| formula | case | method | remark | nuclear quadrupole coupling constant C_Q of ⁷¹Ga [MHz] | electric field gradient asymmetry parameter |
|---|---|---|---|---|---|
| amorphous ternary oxide containing gallium and zinc in a mole ratio of 5 to 1 | Ga atom (bonded to 4 O; 2.93 Å from the defect) at an O vacancy (charge +2; the missing O was bonded to 2 Ga and 1 Zn; nearest metals Zn at 2.2 Å, Ga at 2.4 Å, Ga at 2.9 Å, Zn at 3.3 Å and Ga at 3.3 Å) | r²SCAN | such values missed their lab check; a learned potential made the glass; includes a lasting rearrangement of the glass | 25.9 | 0.51 |